Calculated properties

crystal & case & method & remark & result \\
\hline
gaseous Ba(tfac)2 & tfac: trifluoroacetylacetonato & PBE0-D3(BJ) & - & electric dipole moment 3.26 D; E$_{HOMO}$ -7.01 eV; calculated HOMO-LUMO separation 5.11 eV; zero-point vibrational energy (ZPVE) 466.1 kJ/mol; standard molar entropy at 298 K 691 J/(mol K); harmonic wavenumber of the strongest infrared band 1682 cm-1 \\
gas-phase dissociation MgH(OiPr) → MgH + OiPr & - & ωB97M-V//ωB97X-D3(BJ) & not checked against measurements & bond cleavage energy at 0 K 4.23 eV \\
freestanding (111)-oriented monoclinic HfO$_2$ (P21/c) thin film with a thickness of 5 cation layers & adsorbate density 4 H$_2$O/49 Å² on each face & r²SCAN+rVV10 & not checked against measurements & interlayer relaxation between cation layers 1 and 2 relative to the bulk (numbered from the surface, averaged over both faces) 0.2 %; interlayer relaxation between cation layers 2 and 3 relative to the bulk (numbered from the surface, averaged over both faces) 0.2 % \\
Si on Ru's site in a stack of amorphous HfO2 between Ru(0001) electrodes & outermost electrode layer at interface 1, site coordinated by 1 Hf + 9 Ru, 10.5×10¹³ cm⁻² & LAK & one site in one model; only its sign was checked against measurements & electron barrier shift (positive for an increase in effective work function) -0.06 eV \\
α-cristobalite SiO2(101) with 4.9 single silanols per nm² & reaction O-GaMe2* + O → O-GaMe(CH2)* + OH (hydrogen abstraction by a radical; following O-H* + GaMe3 → O-GaMe2* + CH4; the grafted Ga is bonded to one O and one OH of the surface), 1.63 nm² cell & HSE06-D3(BJ)//r²SCAN+rVV10 & not checked against measurements & ΔE from infinitely separated reactants to infinitely separated products -0.04 eV; energy of the adsorbed products relative to the separated reactants, prior to desorption -0.32 eV; energy change on desorption of the product molecule (adsorbed → gas) 0.28 eV \\
adsorbed cyclo-CH$_2$CHCHCHCHCH on the (0001) surface of cobalt & - & rev-vdW-DF2 & - & net Bader charge of the adsorbate -0.48 e; adsorption-induced work function shift Δφ for a surface area of 0.85 nm² per adsorbate -1.10 eV; highest adsorbate normal-mode frequency (harmonic approximation) 3047 cm-1 \\
polar orthorhombic (Pca21) HfO2 with Ti on 12.5% of the cation sites & (111) film at +2% biaxial strain, one quasi-random Hf28Ti4O64 cell & r²SCAN+rVV10 & not checked against measurements & lattice parameter a 5.292 Å; cell length b 5.008 Å; lattice parameter c 5.048 Å \\
shorted metal-ferroelectric-metal structure of Pca2_1 Hf$_{0.5}$Zr$_{0.5}$O$_2$(001) with Mo(110) as top and bottom electrodes & 8 cation planes thick, ordered alloy, bcc Mo strained to fit the film, abrupt single-domain model, polarization counted from cubic fluorite, with Nb in place of all the outermost cations and 1/2 O added for each outermost cation at its top interface, polarized away from the top interface & PBEsol on r²SCAN+rVV10 geometries & not checked against measurements & internal electric field along the film normal (positive along the polarization) -3.3 MV/cm \\
Ta_6 cluster supported on a WS$_2$ monolayer & unreacted with the surface & rev-vdW-DF2 & the same calculation in r2SCAN+rVV10 missed its lab check; rests on an intact structure that is metastable against reacting with the surface; the flat form isn't level & energy of the heaped or upright form less the flat-lying form -3.98 eV \\
gaseous SiH(NEt2) & name: (diethylamido)hydridosilicon & CCSD(T)//ωB97X-D3(BJ) & not checked against measurements; more diffuse functions might bind the anion more & AEA 0.07 eV; vertical detachment energy of the anion 0.12 eV \\
a-In–Ga–Zn–O with cation ratio In:Ga:Zn = 4:2:3 & O atom (bonded to 2 In and 2 Zn at 1.92 to 2.20 Å), defect-free, melt-quenched sample 1 & LAK on r²SCAN geometries & such values missed their lab check; a learned potential made the glass & ¹⁷O quadrupolar coupling constant C_Q 2.81 MHz \\
Si2Cl6 adsorbed on bare bixbyite Y2O3(111) & coverage 0.52 per nm², intact & r²SCAN+rVV10 & not checked against measurements; at best metastable, as a reacted form is lower in r2SCAN+rVV10 & adsorbate binding energy E$_b$ (more negative = stronger binding) -2.45 eV \\